Crystal	Symmetry	System	Functional	Stiffness of the softest long-wavelength acoustic wave (at 21% tensile strain) [GPa]
AlAs	F-43m	in uniaxial strain normal to (110), lateral lattice held	r2SCAN meta-GGA	13.9